Simulation summary

compound  symmetry  case  functional  net atomic charge of Mn from Bader analysis, lowest-energy state [e]  m_Mn, lowest-energy state [μB]  defect-induced volume change upon relaxation, lowest-energy state [Å3]  shortest Mn-Al distance in the lowest-energy state [angstrom]  shortest Mn-Ru distance in the lowest-energy state [angstrom]
Ru<sub>2</sub>Al<sub>3</sub>  I4/mmm, #139  Mn diffusion by exchange with a vacancy, substituting for Ru, as a complex with a vacant Ru site  r²SCAN  -0.17  3.24  0.0  2.59  2.74